Calculated properties

- gaseous PbF2⁺, doublet, cation of: lead difluoride: ωB97X-D3(BJ) Pb-F distance (center to ligand) 2.000 Å, F-Pb-F angle 130 degrees
- the gas-phase abstraction GeH4 + CH3 → GeH3 + CH4: ωB97M-V//ωB97X-D3(BJ) (remark: this method missed its lab check on activation energies) activation enthalpy at 298 K (from separated reactants, doublet path) 20.2 kJ/mol
- amorphous HfO2 with 6.7 OH per nm², reaction O-H* + MoCl5 → O-MoCl4* + HCl at a full inhibitor layer of aniline (bound by aniline + OH* → C6H6N* + H2O; 4.2 per nm²), 1.19 nm² cell, gas at 10 Pa: transition-state theory on rev-vdW-DF2//r²SCAN+rVV10 (remark: not checked against measurements; one patch of a glass that a learned potential made; the adsorbed precursor is ionized, so this holds only at about one per cell; with estimated vibrations) log10 of the net rate per site in s⁻¹, ignoring competing reactions (250 °C) -22.6, log10 of the net rate per site in s⁻¹, ignoring competing reactions (400 °C) -18.0, log10 of the net rate per site in s⁻¹, ignoring competing reactions (550 °C) -15.1
- H$_{3}$PO$_{4}$-mediated Ge–Si bond scission in the SiGe model cluster GeH$_{2}$(SiH$_{3}$)-SiH$_{3}$ in water, 3 additional explicit water molecules, 1 M etchant, direct pathway without adduct formation: PBE0-D3(BJ)/SMD//B3LYP-D4 (remark: this method missed its lab check) Gibbs energy of the reactant complex relative to the separated reactants (25 °C) 29.5 kJ/mol, Gibbs energy of the transition state relative to the separated reactants (Ge-O forms, Ge-Si breaks and 3 H transfers, 25 °C) 179.5 kJ/mol, Gibbs energy of the product complex relative to the separated reactants (25 °C) 28.9 kJ/mol
- gas-phase reaction Al(CH3CH(CH2)CH3)2Cl → Al(CH3CH(CH2)CH3)(CH3)Cl + CH3CHCH2: r²SCAN-D4//PBE0-D3(BJ) (remark: not checked against measurements) reaction enthalpy at 298 K 79.1 kJ/mol
- the reaction cyclo[C(CHCH2)CHCHCHCHCH]* → cyclo[C(CHCH)CHCHCHCHCH]* + H* on Mo(111): rev-vdW-DF2 C-H distance in the transition state (breaking bond) 1.59 Å, magnitude of the transition state's imaginary frequency (rigid slab) 799 cm-1, net Bader charge on the adsorbate in the transition state -1.73 e, zero-point correction to the forward barrier -0.14 eV
- gaseous CpH, name: cyclopentadiene: PBE0-D3(BJ)//ωB97X-D3(BJ) vertical ionization energy 8.45 eV, adiabatic ionization energy 8.21 eV
- cubic diindium trioxide, Au$_\text{In}$, In site with S$_{6}$ symmetry, charge state +2, free-carrier scattering neglected, defect concentration 1 × 10²⁰ cm⁻³: r²SCAN + T-matrix and Boltzmann transport (remark: this method missed its lab check on dopants that give free carriers; the defect's scattering is probably a little low) lattice thermal conductivity at 300 K (free paths limited by boundaries to 20 nm) 3.55 W/(m K), lattice thermal conductivity at 300 K (free paths limited by boundaries to 100 nm) 5.83 W/(m K), lattice thermal conductivity at 300 K (free paths limited by boundaries to 1000 nm) 9.74 W/(m K)